Simulation summary

Within r2SCAN+rVV10, a C atom (in a molecule with no bond to the surface; bonded to H, O and C) of intact adsorbed benzaldehyde on Ru(0001), with a full layer of H in fcc hollows (coverage 0.99 per nm²) is found to have a bond distance R(C–H) of 1.11 angstrom, a bond distance R(C–O) of 1.21 angstrom, a d_C-C of 1.47 angstrom and a z − z(top heavy atom of the adsorbate-free surface) of 3.6 angstrom.
Within PBEsol, diffusion of the pair of substitutional Ge and a vacancy on Ru sites in bulk CsCl-type RuAl (remark: not checked against measurements) is found to have a migration barrier E<sub>m</sub> of 2.52 eV.
Within binary-encounter-Bethe (BEB) theory on G0W0 levels//ωB97X-D3(BJ), gaseous BF2(OH2) (name: aquadifluoroboron) (remark: not checked against measurements) is found to have an energy of the electron-impact ionisation cross-section maximum of 100 eV.
Within PBEsol, Al substituting for Ni at the coincidence interface of Pnma NiSi(010) with Ta-terminated WC-type TaN(0001) (solute coverage 1 atom per 1.42 nm², 5:19 coincidence cell, 7.4° rotation, TaN strained 3.5% and -3%) (remark: the same calculation in r2SCAN missed its lab check; an idealized interface, with no sites tried inside the TaN; the conductor would break within itself first) is found to have a Rice-Wang change in cleavage work per impurity atom (negative when embrittling), impurity left on the NiSi side of the cleaved interface of -0.62 eV.